First-principles data

rev-vdW-DF2//r²SCAN+rVV10 run on MoF₆ on the chlorinated monoclinic HfO₂(-111) slab, terminal Cl at 2.3 nm⁻² and bridging Cl at 6.9 nm⁻², adsorbed as the whole molecule, 0.76 per square nanometre (remark: not checked against measurements) finished: adsorbate binding energy Eb (more negative = stronger binding) = -0.24 eV
r²SCAN+rVV10 run on CoCp(CO)2 adsorbed on Ru(0001), with a quarter layer of O in hcp hollows (2×2), coverage 0.99 per nm², intact (remark: not checked against measurements) finished: adsorbate binding energy Eb (more negative = stronger binding) = -3.42 eV
RPBE-D3//r²SCAN+rVV10 run on B2H6 adsorbed on α-cristobalite SiO2(101) with 4.9 single silanols per nm², coverage 0.61 per nm², intact (remark: the same calculation in r2SCAN+rVV10 missed its lab check) finished: adsorbate binding energy Eb (more negative = stronger binding) = -0.25 eV
rev-vdW-DF2//r²SCAN+rVV10 run on SiMe3F adsorbed on fluorinated α-Al2O3(0001), with 15.3 bridging F per nm², coverage 0.73 per nm², intact (remark: not checked against measurements) finished: adsorbate binding energy Eb (more negative = stronger binding) = -0.27 eV
RPA+rSE@PBEsol//r²SCAN+rVV10 run on SiCl₄ adsorbed on β-Si₃N₄(0001) carrying 6.0 Cl atoms and 6.0 NH groups per square nanometre, adsorbed as the whole molecule, 0.67 per square nanometre (remark: not checked against measurements) finished: adsorbate binding energy Eb (more negative = stronger binding) = -0.31 eV
vdW-DF2 run on Pt(MeCp)Me3 adsorbed on W(110), with half a layer of O in threefold hollows (2×1), adsorbed as the whole molecule, 0.88 per square nanometre (remark: not checked against measurements) finished: adsorbate binding energy Eb (more negative = stronger binding) = -0.71 eV
optB88-vdW//rev-vdW-DF2 run on MoI3 adsorbed on Mo(110) (remark: the same calculation in rev-vdW-DF2 missed its lab check; a bond is so stretched that an adsorbate may be little more than its pieces; some starts fell apart, so it may be short-lived) finished: adsorption energy ΔE_ads (exothermic negative) = -6.96 eV, E_f [reference phases: Mo(s), HI(g), H₂(g)] = -6.37 eV
rev-vdW-DF2//r²SCAN+rVV10 run on hydroxylated wurtzite ZnO(10-10) with 3.0 terminal OH, 3.0 bridging OH and 3.0 H₂O per nm², with MoO₂Cl₂ adsorbed, adsorbed as the whole molecule, 0.75 per square nanometre (remark: not checked against measurements; at best metastable, as a reacted form is lower in r2SCAN+rVV10; a bond of the surface opens) finished: adsorbate binding energy Eb (more negative = stronger binding) = -1.02 eV
rev-vdW-DF2 run on GeCl4 adsorbed on Ir(111), with a quarter layer of O in fcc hollows (2×2), coverage 0.98 per nm², intact (remark: not checked against measurements; at best metastable, as a reacted form is lower in r2SCAN+rVV10) finished: adsorbate binding energy Eb (more negative = stronger binding) = -0.66 eV
r²SCAN+rVV10 in VASP run on SiMe4 adsorbed on a free monolayer of h-BN, adsorbed as the whole molecule, 0.74 per square nanometre (remark: not checked against measurements) finished: adsorbate binding energy Eb (more negative = stronger binding) = -0.32 eV
rev-vdW-DF2 run on adsorbed [Al(CH₃CH(CH₂)CH₃)2(acac)] on the aluminum/rhodium-terminated (110) surface of RhAl, acac: acetylacetonate (remark: this method missed its lab check) finished: adsorption energy ΔE_ads (exothermic negative) = -1.79 eV, formation energy (reference phases: Al(s), CH₄(g), H₂O(g), H₂(g)) = 6.75 eV
r²SCAN+rVV10 run on CF₂ on the fully Si–CH₃ terminated Si(111) surface, adsorbed as the whole molecule, 0.87 per square nanometre (remark: not checked against measurements; at best metastable, as a reacted form is lower in r2SCAN+rVV10) finished: adsorbate binding energy Eb (more negative = stronger binding) = -0.16 eV
rev-vdW-DF2 run on RuO₄/RuAl(100) (Al-terminated, Al precoverage 14.9 nm⁻²), 1.07 nm² of surface per periodic cell (remark: this method missed its lab check on clean surfaces; the surface itself rearranges; an adsorbed state may be short-lived; it may split as it lands; the layer is metastable) finished: adsorption energy ΔE_ads (exothermic negative) = -9.84 eV, ΔE_ads relative to the clean surface (positive = weaker adsorption) = -1.96 eV
optB88-vdW//rev-vdW-DF2 run on HBr(ads) on Al₃Sc(111) with Al/Sc termination (remark: the same calculation in rev-vdW-DF2 missed its lab check; some starts fell apart, so it may be short-lived) finished: adsorption energy ΔE_ads (exothermic negative) = -0.43 eV
rev-vdW-DF2//r²SCAN+rVV10 run on CF adsorbed on hydroxylated monoclinic ZrO2(-111), with 4.5 bridging OH per nm², coverage 0.75 per nm², intact (remark: not checked against measurements; at best metastable, as a reacted form is lower in r2SCAN+rVV10; a bond of the surface opens) finished: adsorbate binding energy Eb (more negative = stronger binding) = -1.93 eV
ωB97M-V//r²SCAN+rVV10 run on AlMe2Cl adsorbed on GaN(10-10), with one F on each top Ga and one H on each top N, coverage 1.01 per nm², intact (remark: not checked against measurements; counts from the monomer, though the vapour can be largely dimers; at best metastable, as a reacted form is lower in r2SCAN+rVV10) finished: adsorbate binding energy Eb (more negative = stronger binding) = -1.42 eV
ωB97M-V//r²SCAN+rVV10 run on SF₄ adsorbed on clean Ge(100)-(2×2), primitive cell, buckled dimers, adsorbed as the whole molecule, 0.78 per square nanometre (remark: the same calculation in r2SCAN+rVV10 missed its lab check; at best metastable, as a reacted form is lower in r2SCAN+rVV10) finished: adsorbate binding energy Eb (more negative = stronger binding) = -0.31 eV